UPS (space group P4/nmm), neutral U vacancy, 24-atom cell, from the pure elements by PBEsol+D3(BJ)-ATM (remark: doubtful: it includes the strain energy of another functional's geometry) -> defect formation enthalpy ΔHf 2.97 eV